Computed values

Q: What does DFT-r2SCAN give for Zr2Cu [I4/mcm]?
A: The shear modulus μ is 10 GPa and the elastic modulus (E) is 28 GPa.

Q: What does r²SCAN+rVV10 give for Rb2BaCl6 [P-1]?
A: The self-trapped hole level depth is 2.16 eV, the self-trapping energy of the hole polaron is 0.85 eV and the hole polaron migration barrier is 0.31 eV.

Q: What does DFT-r2SCAN give for the cubic spinel CdV2O4(311) surface?
A: The Ead of H using r²SCAN is -0.82 eV.

Task: estimate the DFT-r2SCAN result for the Sr2FeIrO6(110) surface [P-1].
Answer: γ_surf 1.31 J m-2

Task: estimate the r²SCAN+rVV10 result for Pb15CoTe24 [P1].
Answer: density 7.67 g/cm3, energy above the lowest-energy combination of other phases 102 meV per atom and cohesive energy Ec 3.07 eV/atom

Q: What does DFT-r2SCAN give for the Co3CdN(111) surface [Pm-3m]?
A: The WF is 4.90 eV.

Task: estimate the HSE06 with spin-orbit coupling result for Ga2SiS [P-4m2].
Answer: calculated bandgap energy 1.03 eV

Q: What does DFT-r2SCAN give for the (111) surface of Sc2PdIn [Fm-3m]?
A: The γ_surf is 1.17 J m-2.

Q: What does DFT-r2SCAN give for RhPt2 [I4/mmm]?
A: The shear modulus μ is 96 GPa and the elastic modulus (E) is 256 GPa.

Q: What does r²SCAN+rVV10 give for Cu2SnBr6 [P21/c]?
A: The density is 4.93 g/cm3, the energy above the lowest-energy combination of other phases is 33 meV per atom and the cohesive energy Ec is 2.84 eV/atom.

Task: estimate the DFT-r2SCAN result for Pd5Ga3 [Pbam].
Answer: bulk modulus B 162 GPa

Q: What does r²SCAN+rVV10 give for the FeVTe3(100) surface [P2_1/m]?
A: The γ_surf is 0.18 J m-2.

Task: estimate the RPBE result for the (001) surface of HfPd6Ge [P4/mmm].
Answer: DFT (RPBE) adsorption energy for H* -0.18 eV, DFT (RPBE) adsorption energy for S* -1.50 eV and DFT-RPBE ΔΔE_ads(H − S) 1.33 eV

Task: estimate the DFT-r2SCAN result for the Ta6V3Ni3C2(101) surface [Imm2].
Answer: Ead of H using r²SCAN -1.223 eV

Q: What does DFT-r2SCAN give for DyBi2O4Cl [P4/mmm] (remark: 4f moments left out)?
A: The magnetic moment per atom is 0.00 Bohr magnetons per atom.

Q: What does DFT-r2SCAN give for the Ra3In4O9(10-14) surface [R-3m]?
A: The γ_surf is 1.04 J m-2.

Task: estimate the RPBE result for the Ni5Pt2(31-1) surface [C2/m].
Answer: DFT (RPBE) adsorption energy for H* -0.41 eV

Task: estimate the DFT-r2SCAN result for Sc3GaN2 [P63/mmc].
Answer: shear modulus μ 101 GPa and elastic modulus (E) 243 GPa

Q: What does DFT-r2SCAN give for Nb2GaC MAX phase [P63/mmc]?
A: The bulk modulus B is 188 GPa.

Task: estimate the r²SCAN+rVV10 result for CsLaCdSe3 [Cmcm].
Answer: density 5.15 g/cm3, energy above the lowest-energy combination of other phases -7 meV per atom and cohesive energy Ec 4.06 eV/atom

Q: What does the study of adsorption in HSE06+D4 (starting from r²SCAN+rVV10's structures) give for the CuPt-ordered GaAlAs2(11-20) surface?
A: The ΔE_O* (HSE06+D4) is 0.41 eV, the ΔE_S* (HSE06+D4) is -0.38 eV and the oxygen adsorption energy minus sulfur adsorption energy using HSE06 with the D4 dispersion correction is 0.784 eV.

Task: estimate the DFT-r2SCAN result for Mn2Fe3Ga3 [Pmmm].
Answer: mean formation energy of a set of vacancies 0.54 eV

Q: What does DFT-r2SCAN give for MgPtO3 [R3c]?
A: The cell volume per atom is 10.5 Å3/atom.

Task: estimate the G₀W₀@r²SCAN result for Ba3V2O8 [R-3m].
Answer: calculated Eg^QP (G₀W₀) 6.15 eV
Experiment gives Ba3V2O8 (R-3m) an optical gap of 4.0 eV (rhombohedral, fundamental absorption boundary, optical absorption).

Q: What does r²SCAN+rVV10 give for AgMgGaTe3 [C222]?
A: The bulk modulus B is 45 GPa.

Task: estimate the DFT-PBEsol result for BaRh2Si9 [C2/c].
Answer: bulk modulus B 121 GPa

Q: What does DFT-r2SCAN give for SrRh2Ga3 [Cmcm]?
A: The cell volume per atom is 18.6 Å3/atom.

Q: What does DFT-r2SCAN give for a neutral C vacancy in Nb2C [Pnma]?
A: The change in total supercell magnetisation on introducing a vacancy is 0.00 Bohr magnetons.

Q: What does DFT-r2SCAN give for PbMgO3 [R-3]?
A: The shear modulus μ is 66 GPa and the elastic modulus (E) is 171 GPa.

Task: estimate the r²SCAN+U result for Sr7PbW16O48 [C2/m] (remark: the magnetic order is undecided).
Answer: magnetic moment per atom 0.22 Bohr magnetons per atom

Q: What does DFT-r2SCAN give for Sr5Tl3 [I4/mcm]?
A: The max. atomic moment is 0.20 Bohr magnetons, the magnetization is 0.00 T, the magnitude of the spin polarization at the Fermi level is 0.00 % and the energetic preference for ferromagnetism over the lowest-lying alternative ordering is -8 meV per magnetic atom.

Task: estimate the r²SCAN+rVV10 result for K2CaBr4 [Pbam].
Answer: formation energy -2.14 eV/atom